## ZnMgO2 in P3m1, No. 156, P3m1 atomic arrangement with 33% mixed pairs
WC results
remark: doubtful: it includes the strain energy of another functional's geometry
total energy minus that of the P3m1 configuration in which 17% of pairs are unlike: -3.702 meV per atom

## 2H-WTe2 in P63/mmc
r²SCAN+rVV10 results
arithmetic mean of the Voigt and Reuss shear moduli: 32.52 GPa
aggregate Young's modulus Y (VRH): 76.90 GPa
C11: 139.5 GPa
C12: 26.80 GPa
C13: 11.14 GPa
experimental value: WTe2 (Pmn21): Young's modulus = 149.1 GPa (monolayer)

## SnSi5 in Imm2, No. 44, -2% (001) biaxial strain
PET-OMAD-S (machine-learned potential) results
strain-induced change in total energy: 6.642 meV per atom
average in-plane stress (tensile positive): -2.473 GPa

## Ba3SnTi2O9 in P4/mmm
WC results
average volume per atom: 13.2 Å³ per atom